DFT results

* O_i point defect near the interface of a-HfO2 on a-InGa3Zn2O8, 0.0 Å deep into amorphous HfO2 (interface 2), Q = +2 bonded to 2 O, Q = -2 bonded to 2 Hf + 1 In + 1 Zn: r²SCAN (remark: one site in one model; a metastable level in HSE06; the glass itself may hold the carrier; includes a wider rearrangement of the stack; the defect moves or rebonds away from this site; not converged with the cell's size; the same calculation in HSE06 missed its lab check) transition level above valence band of amorphous InGa3Zn2O8 (0/-1) 0.94 eV, transition level above valence band of amorphous InGa3Zn2O8 (-1/-2) 0.64 eV
* O_i point defect near the interface of a-Al2O3 on a-InGa3Zn2O8, 5.8 Å deep into amorphous InGa3Zn2O8 (interface 1), Q = +2 bonded to 1 O, Q = -2 bonded to 1 Ga + 2 In + 1 Zn: r²SCAN (remark: one site in one model; the glass itself may hold the carrier; the defect moves or rebonds away from this site; its depth differs with its charge; the same calculation in HSE06 missed its lab check) transition level above valence band of amorphous InGa3Zn2O8 (0/-2) 0.61 eV